Within DFT-r2SCAN, a neutral vacancy on the Be sublattice (V_Be) (site 2 of 3) in tetragonal Be12Pd in I4/mmm, #139 (52-atom cell, Be-rich) is found to have a formation energy of 0.39 eV.
A freestanding sheet of monoclinic AlPS4 in C2/m, #12 (1 layer) was studied in rVV10, where its cleaving energy equals 0.33 J m-2.
rhombohedral Sr2SbBr in R-3m, #166 was studied in DFT-r2SCAN, where its unit-cell parameter a equals 4.804 Å and its c-axis length equals 22.26 Å.
Substitutional Pb on the Al site (Pb_Al) (3-fold site) in hexagonal IrAl3 in P63/mmc, #194 (1.85% Pb) was studied in DFT-r2SCAN, where its electronic density of states near the Fermi level (within about 0.4 eV) equals 0.157 states/eV per atom.
Within DFT-r2SCAN, orthorhombic LaSc2Ga4(010) in Immm, #71 (8.3 Å film) is found to have an electronic density of states near the Fermi level (within about 0.2 eV) of 0.840 states/eV per atom.
A (11-20)-oriented film of HgAsP (about 9 Å thick (on the ordered crystal's own axes), with Sb for the outermost P) was studied in DFT-PBEsol, where its WF equals 4.35 eV.
hexagonal HfAuIn(11-20) in P-6m2, #187 (7.0 Å film) was studied in DFT-r2SCAN, where its E_surf equals 1.35 J m-2.
Substitutional Se on the I site (Se_I) (site 3 of 4) in monoclinic Cs2HgI4 in P21, #4 (1 in 16) was studied in PBEsol+D3(BJ), where its net spin magnetic moment per cell equals 1 Bohr magnetons and its maximum local spin moment equals 0.677 Bohr magnetons.
Within optPBE-vdW, Al substituting for Zn (next to 1 Ni, 7 Rh and 6 Zn) in Rh2NiZn3 in P-3m1 (1 in 18) is found to have an electronic density of states near the Fermi level (within about 0.4 eV) of 0.449 states/eV per atom.
A neutral vacancy on the Se sublattice (V_Se) (next to 2 Be) in monoclinic MgBeSe2 in Cm, #8 (48-atom cell) was studied in DFT-HSE06, where its avg. 1NN radial relaxation around the defect (+ outward, − inward) equals 0.166 Å and its largest displacement of a host atom equals 0.513 Å.
Within rMGGAC, a (010)-oriented film of InSn5 (about 14 Å thick ({110} on the underlying tetragonal axes), with Pb for the outermost Sn) is found to have a calculated bandgap energy of 0.00 eV.
Within PET-OMAD-S (machine-learned potential), a neutral Pb vacancy (next to 3 S and 2 Te) in Pb6S4SeTe in Cm (36-atom cell, from the pure elements) (remark: doubtful: it includes the strain energy of another functional's geometry) is found to have a formation energy of 2.02 eV.
monoclinic Hf2Ti4In3 in C2/m, #12 was studied in r²SCAN+D3(BJ), where its electronic density of states near the Fermi level (within about 0.2 eV) equals 0.744 states/eV per atom.
The (10-10) surface of Hf6Sb2As in P-62m (12.9 Å film) was studied in DFT-r2SCAN, where its E_surf equals 1.36 J m-2.
A freestanding sheet of orthorhombic ScSeCl in Pmmn, #59 (1 layer) was studied in rVV10, where its electron affinity (EA) equals 4.78 eV.
Within WC, SnGe2SiSe4S4 in P2 (remark: doubtful: it includes the strain energy of another functional's geometry) is found to have a formation energy per atom of -0.33 eV per atom.
Within r²SCAN+SOC, a neutral Ba-on-Mg antisite defect (Ba_Mg) in tetragonal Ba3Mg2Zn in P4/mmm, #123 (24-atom cell, from the pure elements) (remark: doubtful: it includes the strain energy of another functional's geometry) is found to have a formation energy of 0.46 eV.
Within EAM (force field), tetragonal Fe2PtPd in P4/mmm, #123 is found to have a lowest q = 0 optical phonon frequency ν_opt (minus sign if imaginary) of 54.81 cm^-1.
trigonal GeSi5C5Sn in P3, #143 was studied in DFT-r2SCAN, where its unit-cell parameter a equals 5.677 Å and its c-axis length equals 5.421 Å.
FeCoNi2Pt4 in I4/mmm was studied in DFT-r2SCAN (remark: doubtful: the cell and its end members may not have kept one structure), where its energy of mixing ΔE_mix (reference states: FeCoPt6 and FeCoNi6, both in space group Fm-3m) equals -56.66 meV/atom.
orthorhombic Ba2CuAgAs2 in Amm2, #38 was studied in PET-MAD-S 1.6 (machine-learned potential), where its incompressibility equals 40 GPa.
Within DFT-HSE06, a (101)-oriented film of BaPt4Al4 (about 8 Å thick (on the ordered crystal's own axes), with In for the outermost Al) is found to have a WF of 4.23 eV.
The (110) surface of MgFeIr2 in Fm-3m (6.4 Å film) was studied in DFT-PBEsol, where its mean nearest-neighbour (NN) spacing equals 2.537 Å, its film thickness measured between the outermost atomic centers equals 5.173 Å and its shortest interatomic distance d_min equals 2.450 Å.
Within DFT-HSE06, trigonal CsK2At3 in P-3m1, #164 is found to have a unit-cell parameter a of 5.325 Å, a c-axis length of 13.12 Å, a mass per unit volume of 4.335 g/cm^3, a mean nearest-neighbour (NN) spacing of 3.734 Å and a shortest interatomic distance d_min of 3.692 Å.
Within SCAN+rVV10, the (110) surface of Bi3InSe6 in Cmc21 (8.9 Å film) (remark: doubtful: it includes the strain energy of another functional's geometry) is found to have an E_surf of 0.22 J m-2.
Within DFT-PBEsol, trigonal CoCuIn3 in P3m1, #156 is found to have an electronic density of states near the Fermi level (within about 0.4 eV) of 0.431 states/eV per atom.
A neutral vacancy on the Eu sublattice (V_Eu) in tetragonal EuAu2Ge2 in I4/mmm, #139 (25-atom cell) was studied in LDA+U+SOC, where its electronic density of states near the Fermi level (within about 0.4 eV) equals 0.409 states/eV per atom, its net spin magnetic moment per cell equals 28.04 Bohr magnetons, its maximum local spin moment equals 6.692 Bohr magnetons and its maximum absolute m_orb over all atomic sites equals 0.040 Bohr magnetons.
tetragonal Cs2SnCl2I2(100) in I4/mmm, #139 (8.3 Å film) was studied in DFT-r2SCAN, where its electron affinity (EA) equals 2.70 eV.
Within DFT-HSE06, the (110) surface of CdSbO2Cl in P21/m (13.2 Å film) is found to have a mean nearest-neighbour (NN) spacing of 2.163 Å, a film thickness measured between the outermost atomic centers of 12.41 Å and a shortest interatomic distance d_min of 1.949 Å.
Within r²SCAN+SOC, the (100) surface of Zr2Sb in I4/mmm (4.1 Å film) is found to have an electronic density of states near the Fermi level (within about 0.2 eV) of 1.275 states/eV per atom.
A freestanding sheet of orthorhombic NbMoSe3Te in Pmn21, #31 (3 layers) was studied in HSE06+D3(BJ) (remark: doubtful), where its WF equals 5.70 eV.
Within DFT-HSE06, orthorhombic Y2ScRh3 in Cmmm, #65 (remark: doubtful: it includes the strain energy of another functional's geometry) is found to have a formation energy per atom of -1.08 eV per atom.